DFT results

We ran HSE on O3-type sodium cobalt oxide and found that its calculated minimum direct band gap is 4.25 eV, its volumetric mass density is 5.11 g/cm3 and its energy above the convex hull of competing phases is -70 meV per atom.